DFT results

| Compound | Space group | System | Theory | Result |
|---|---|---|---|---|
| Y3Al5O12 garnet | - | Ti substituting for Y | HSE06 hybrid DFT | distance from the Ti atom to its nearest neighbour, O (charge +1) 2.02 Å; displacement of the Ti atom from the lattice site (charge +1) 0.41 Å; distance from the Ti atom to its nearest neighbour, O (charge 0) 2.17 Å; displacement of the Ti atom from the lattice site (charge 0) 0.01 Å; distance from the Ti atom to its nearest neighbour, O (charge -1) 2.30 Å; displacement of the Ti atom from the lattice site (charge -1) 0.01 Å |
| baddeleyite (ZrO2) | - | Ti interstitial | DD-RSH-CAM | distance from the Ti atom to its nearest neighbour, O (charge +4) 1.80 Å; distance from the Ti atom to its nearest neighbour, O (charge +3) 1.91 Å; distance from the Ti atom to its nearest neighbour, O (charge +2) 1.92 Å; distance from the Ti atom to its nearest neighbour, O (charge +1) 2.01 Å; distance from the Ti atom to its nearest neighbour, O (charge 0) 2.01 Å; distance from the Ti atom to its nearest neighbour, O (charge -1) 2.02 Å |
| orthorhombic HfZrO4 | No. 65 | Ti interstitial | HSE06 hybrid DFT | distance from the Ti atom to its nearest neighbour, O (charge -2) 2.14 Å |
| ferroelectric LiNbO3 | R3c | Ti on Li's site | DD-RSH-CAM | distance from the Ti atom to its nearest neighbour, O (charge 0) 1.92 Å; displacement of the Ti atom from the lattice site (charge 0) 0.15 Å |